Simulation summary

We ran LDA on triclinic RbBH8O7 (#2) and found that its electron effective mass m* is 2.24 m_e.
When cubic Te3MoO12 (#229) is calculated with MACE-MPA-0 (machine-learned potential), the incompressibility is 158 GPa.
We ran LAK on AgCuPdSn (Pm) (+2.4% biaxial strain in the (100) plane) and found that its DOS within ~0.2 eV of EF is 0.335 states/eV per atom.
When cubic Al3BN4 (#215) is calculated with GGA-PBEsol, the a is 4.196 Å, the density is 3.322 g/cm³, the average nearest-neighbor distance is 1.735 Å, the shortest B–X distance (X in the first shell) is 1.649 Å and the longest center-to-vertex distance in the B coordination polyhedron is 1.649 Å.